Calculated properties

Q: What does harmonic transition-state theory on RPBE//rev-vdW-DF2 give for the reaction Rh(acac)3* → Rh(CH3C(O)CHC(CH2)O)(acac)2* + H* on Rh(111) precovered with 1.3 acac per nm² (1.57 nm² cell, acac: acetylacetonate) (remark: any barrier to entering the layer is left out; may be too fast, as any rise to the separated fragments isn't counted)?
A: The log₁₀ of the reaction probability per gas-surface collision at 300 °C, without blocking by the layer is -37.5.

Task: estimate the harmonic transition-state theory on rev-vdW-DF2 result for the reaction Mo((CH3)3CN)2(N(CH3)2)2* → Mo((CH3)3CN)2(CH3NCH2)(N(CH3)2)* + H* on Mo(110) precovered with 11.4 Si per nm² (1.75 nm² cell) (remark: this method missed its lab check on clean surfaces' barriers; the barrier may be too high, as the path starts above the reactants' lowest state; may be too fast, as any rise to the separated fragments isn't counted).
Answer: log10 of the reactive sticking coefficient at 300 °C 0.0

Task: estimate the harmonic transition-state theory on RPBE//rev-vdW-DF2 result for the reaction O2* → 2 O* on Ru(0001) precovered with 1.3 chd per nm² (1.59 nm² cell, chd: 1,3-cyclohexadiene) (remark: the search may have missed a lower arrangement of the layer; any barrier to entering the layer is left out; the saddle is mainly another motion than the bond's breaking).
Answer: log₁₀ of the reaction probability per gas-surface collision at 300 °C, without blocking by the layer 0.0

Task: estimate the harmonic transition-state theory on optB88-vdW//rev-vdW-DF2 result for the reaction Cu(acac)2* → Cu(acac)* + acac* on Al-terminated θ-CuAl2(001) precovered with 1.6 CH3CH(CH2)CH3 per nm² (1.83 nm² cell, acac: acetylacetonate) (remark: the same calculation in rev-vdW-DF2 missed its lab check on clean surfaces' barriers; the surface itself rearranges; counts from the reactant's rearranged layer; no saddle, as the path falls straight to the products; may be too fast, as any rise to the separated fragments isn't counted).
Answer: log₁₀ of the reaction probability per gas-surface collision at 300 °C, without blocking by the layer 0.0